First-principles data

HfTi<sub>2</sub>VO<sub>8</sub> in No. 2; GGA-PBEsol; largest spin moment on one atom: 0.725 μB; energy of mixing from Ti3VO8 and Hf3VO8 in the C2/m structure: 14.28 meV/atom
Ga<sub>2</sub>AlAs<sub>3</sub>(100) slab in No. 119, t<sub>film</sub> = 6.1 Å; LDA; surface energy: 0.90 J/m²
V<sub>3</sub>C<sub>2</sub>F in No. 115, Sn dopant on a vanadium site (4-fold site), 16.7% Sn doping; GGA-PBEsol; density of states within about 0.4 eV of the Fermi level: 0.719 states/eV per atom; spin polarisation near the Fermi level: 28.16 %; net spin moment of the cell: 3.232 μB; largest spin moment on one atom: 0.837 μB
tetragonal WSi2 in I4/mmm, (001) surface, 15.7 Å film; GGA-PBE; surface energy: 2.50 J/m²
Zr<sub>3</sub>Ta<sub>4</sub>C<sub>7</sub> in No. 12, P dopant on a C site (next to 6 Ta), 4.76% P doping; r²SCAN; lattice constant a: 14.17 Å; lattice constant b: 3.246 Å; lattice constant c: 7.971 Å; mean distance from the doped site to its 6 nearest neighbours: 2.456 Å; change in volume per atom: 2.183 %
AlPb<sub>2</sub>TaO<sub>6</sub> in No. 25, neutral O vacancy (site 4 of 5), 40-atom supercell, referenced to the pure elements; GGA-PBE (remark: doubtful: it includes the strain energy of another functional's geometry); defect formation energy: 5.58 eV
zinc-blende Si<sub>0.5</sub>Ge<sub>0.5</sub>(110) slab in No. 216, film thickness: 5.9 Å, termination: H; PW91; electron affinity: 3.23 eV
Al<sub>4</sub>P<sub>3</sub>N in No. 215; GGA-PBE; hole mass (harmonic mean over directions): 0.409 m_e; shear modulus (Hill average): 57.64 GPa; Young's modulus (Hill average): 144.4 GPa; highest zone-centre vibration of the computed cell: 499.1 cm⁻¹; Poisson's ratio (Hill average): 0.253; Vickers hardness (empirical estimate): 8.704 GPa